PBEsol+D3(BJ) gives the neutral V(As) defect (site 2 of 2) in aktashite (As4Cu6Hg3S12) (relative to the pure elements, supercell of 25 atoms) (remark: doubtful: it includes the strain energy of another functional's geometry) a formation energy of 2.0 eV.
GGA-PBEsol predicts that the neutral V(O) defect (5-fold site) in K3O8Ta (I-42m, no. 121) (24-atom host supercell) has a calculated widest gap near the Fermi level of 3.240 eV and a calculated gap between filled and empty levels of 3.240 eV.